crystal & system & functional & remark & bond length O-Si [Å] & bond length O-Hf (to the adsorbate) [Å] \\
\hline
dried a-SiO$_{2}$ with strained, exposed Si atoms and 1.4 free OH groups per nm² & surface O atom (bonded to Si, and to Hf of the adsorbate; 0.9 Å below the adsorbate-free surface's top heavy atom; one of 2 alike) beside reacted HfBr4 (split into Br3Hf (on O and Si) and Br (on Si)), surface coverage 0.69 nm⁻² & r²SCAN+rVV10 & one small patch, and a learned potential made the glass; the surface is metastable, as it has a lower form; other products may be lower & 1.61 & 1.90 \\